- bare α-MoO3(010), ligand transfer O* + Hhfac → O-H* + hfac*, which hands hfac to a top Mo atom (originally bonded to 6 O), 1.29 nm² cell: r²SCAN+rVV10 (remark: a surface atom is also pulled from its site; the slab may be too thin) length of the new O-Mo bond in the product 2.03 Å, length of the new H-O bond in the product 1.05 Å